Compound, System, Method, Remark, Result
a free-standing (011) film of 6 cation layers cut from polar orthorhombic (Pca21) Hf0.5Zr0.5O2, "polar axis c, Hf and Zr in alternate planes, with 1 × (F⁻ added on the positive face and O replaced by F on the negative face) per 37 Å² cell", r2SCAN+rVV10, not checked against measurements, ⟨dM–F⟩ for μ_2-F at the negative polar surface 2.20 Å; mean QTAIM charge of F coordinated by 2 cations at the negative-polarization surface -0.78 e; ⟨dM–O⟩ for μ_2-O at the negative polar surface 2.02 Å; mean QTAIM charge of O coordinated by 2 cations at the negative-polarization surface -1.27 e; ⟨dM–O⟩ for μ_3-O at the negative polar surface 2.12 Å; mean QTAIM charge of O coordinated by 3 cations at the negative-polarization surface -1.31 e
free-standing (001) slab of monoclinic (P21/c) ZrO2 with 6 cation layers, "surface oxygen replaced by fluorine (2 F per O), 1 O exchanged per side per 27 Å²", r2SCAN+rVV10, not checked against measurements, average bond length d_avg of surface F coordinated to 2 metal atoms 2.15 Å; average q_Bader of surface F bound to 2 cations -0.76 e; average bond length d_avg of surface O coordinated to 2 metal atoms 1.96 Å; average q_Bader of surface O bound to 2 cations -1.22 e; average bond length d_avg of surface O coordinated to 3 metal atoms 2.11 Å; average q_Bader of surface O bound to 3 cations -1.31 e
a free-standing (110) film of 6 cation layers cut from tetragonal (P42/nmc) HfO2, "indexed on a 3.6 × 3.6 × 5.2 Å cell, with 2 × (O replaced by 2 F) on each face per 26 Å² cell", r2SCAN+rVV10, not checked against measurements; it may have no barrier to the lower form; only metastable, average bond length d_avg of surface F coordinated to 2 metal atoms 2.10 Å; average q_Bader of surface F bound to 2 cations -0.73 e; average bond length d_avg of surface O coordinated to 3 metal atoms 2.09 Å; average q_Bader of surface O bound to 3 cations -1.32 e